Compound  Symmetry  Case  Method  Result
MgCdZnSe2S  P1  P1 order with 50% unlike pairs  HSE06  volume 24.8 Å³ per atom
orthorhombic VNiSi  Pnma  -  TASK  density of states within about 0.4 eV of the Fermi level 0.700 states/eV per atom
monoclinic V$_{2}$In$_{3}$O$_{9}$  P2$_{1}$  -  r2SCAN  net magnetic moment 0.07 μB per atom
monoclinic Si$_{2}$H$_{2}$Cl$_{4}$  P2$_{1}$/c  -  r2SCAN+D3(BJ)  density 1.805 g/cm³; mean distance to the nearest neighbour 1.761 Å; lattice constant a 7.031 Å; lattice constant b 6.516 Å; lattice constant c 8.339 Å; β of the conventional cell 105.6 °